formula; case; theory; remark; result
acetylacetone (enol) adsorbed on Ru(0001), with a quarter layer of O in hcp hollows (2×2); coverage 0.99 per nm², intact; r2SCAN+rVV10; -; "net Bader charge on the adsorbate 0.04 e; work function change on adsorption -1.60 eV"
cyclo[BBB] adsorbed on Rh(111); -; rev-vdW-DF2; some starts fell apart, so it may be short-lived; "net Bader charge on the adsorbate 0.36 e; work function change on adsorption (one adsorbate per 1.01 nm²) -0.04 eV; highest harmonic wavenumber of the adsorbate 693 cm-1"
WF6 on an otherwise clean Mo(110) surface; coverage 0.89 per nm², intact; r2SCAN+rVV10; "partly dissociated, with a bond stretched by over 18%; at best metastable, as a reacted form is lower in r2SCAN+rVV10"; "net Bader charge on the adsorbate -1.96 e; work function change on adsorption 0.73 eV"
phenol adsorbed on bare RuAl(110); coverage 1.00 per nm², intact; r2SCAN+rVV10; -; "net Bader charge on the adsorbate -0.69 e; work function change on adsorption -0.87 eV"
CH2OH adsorbed on F-precovered Ir(111) with 13.6 F atoms per nm²; 1.03 nm² cell; rev-vdW-DF2; -; "net Bader charge on the adsorbate 0.24 e; work function change on adsorption -0.64 eV; highest harmonic wavenumber of the adsorbate 3282 cm-1"
GeCl4 adsorbed on α-cristobalite SiO2(101) with 4.9 single silanols per nm²; coverage 0.61 per nm², intact; r2SCAN+rVV10; -; "net Bader charge on the adsorbate 0.01 e; vacuum level shift on adsorption 0.03 eV"
BCl3 adsorbed on bare CoSi2(111), ending in a Si-Co-Si trilayer; coverage 0.91 per nm², intact; r2SCAN+rVV10; at best metastable, as a reacted form is lower in r2SCAN+rVV10; "net Bader charge on the adsorbate -0.91 e; work function change on adsorption -0.45 eV"
(benzene)(1,3-cyclohexadiene)ruthenium adsorbed on amorphous HfO2 with 6.7 OH per nm²; coverage 0.84 per nm², intact; r2SCAN+rVV10; one small patch, and a learned potential made the glass; "net Bader charge on the adsorbate 0.00 e; vacuum level shift on adsorption -0.08 eV"
SiCl2CH2CHCH2 adsorbed on the Ni/Si-terminated NiSi(111) surface; -; rev-vdW-DF2; -; "net Bader charge on the adsorbate -1.16 e; work function change on adsorption (one adsorbate per 1.16 nm²) 0.07 eV; highest harmonic wavenumber of the adsorbate 2976 cm-1"
SiCl4/Ge(100)-p(2×2), clean surface with buckled dimers; coverage 0.78 per nm², intact; r2SCAN+rVV10; at best metastable, as a reacted form is lower in r2SCAN+rVV10; "net Bader charge on the adsorbate -0.04 e; vacuum level shift on adsorption -0.19 eV"
cyclo[CH2CHCHCHCHCH] adsorbed on silicon-terminated C54-TiSi2(111); -; rev-vdW-DF2; -; "net Bader charge on the adsorbate -0.51 e; work function change on adsorption (one adsorbate per 1.36 nm²) -0.41 eV; highest harmonic wavenumber of the adsorbate 3097 cm-1"
CHCHCH adsorbed on the Al/Co-terminated CoAl(110) surface; -; rev-vdW-DF2; -; "net Bader charge on the adsorbate -1.70 e; work function change on adsorption (one adsorbate per 0.91 nm²) -0.42 eV; highest harmonic wavenumber of the adsorbate 2976 cm-1"